Calculated properties

According to r2SCAN, Al substituting for Ga in full-Heusler Co2ZrGa [Fm-3m] (1 in 8) has a lattice constant a of 6.028 Å, a mean distance from the doped site to its 8 nearest neighbours of 2.595 Å and a change in volume per atom of 0.120 %.
At the r2SCAN level, Al$_{3}$AsIn$_{3}$Sb$_{5}$ [Pmm2] shows a lattice constant a of 4.436 Å, a lattice constant b of 4.451 Å and a lattice constant c of 18.83 Å.
According to r2SCAN, Ba substituting for La in LaIr3B2 [P6/mmm] (25% Ba) has a lattice constant a of 5.709 Å, a lattice constant c of 2.969 Å, a mean distance from the doped site to its 20 nearest neighbours of 3.220 Å and a change in volume per atom of 0.254 %.
According to PBEsol, In2GaAlO4 [P-3m1] has a lattice constant a of 2.946 Å and a lattice constant c of 12.98 Å.
According to r2SCAN, ordered Ge$_{1.5}$Si$_{1.5}$N$_{4}$ [Pm] has a lattice constant a of 7.811 Å, a lattice constant b of 2.993 Å and a lattice constant c of 7.838 Å.
According to PBE, Al$_{2}$NP [R3m] has a lattice constant a of 3.481 Å and a lattice constant c of 17.48 Å.
At the PBE level, MgZnO2 [R-3m] shows a lattice constant a of 3.039 Å, a lattice constant c of 14.80 Å, a density of 5.122 g/cm³, a mean distance to the nearest neighbour of 2.134 Å and a shortest distance between two atoms of 2.123 Å.
When MoS2 (R3m) is measured, a = 3.17, c = 18.38 Å (3R) and the density is 5.0098 g/cm³ (3R, single crystal). According to PBE+D3(BJ), 3R-MoS$_{2}$ has a lattice constant a of 3.152 Å, a lattice constant c of 17.96 Å, a density of 5.162 g/cm³, a mean distance to the nearest neighbour of 2.399 Å and a mean distance from S to its 3 nearest neighbours of 2.399 Å.
According to PBEsol, CrN$_{5}$W$_{4}$ [Amm2] has a lattice constant a of 2.819 Å, a lattice constant b of 2.822 Å and a lattice constant c of 24.31 Å.
According to PBE, As on the Ge site (As$_{Ge}$) in C$_{3}$GeTi$_{4}$ [P$\bar{4}$3m] (1 in every 4 substituted) has a lattice constant a of 4.977 Å, a mean distance from the doped site to its 4 nearest neighbours of 2.436 Å and a change in volume per atom of -0.017 %.
According to PBE, C$_{2}$SiZr [P3m1] has a lattice constant a of 3.325 Å and a lattice constant c of 16.87 Å.
According to r2SCAN, AlGa3Sb4 [P-43m] has a lattice constant a of 6.148 Å.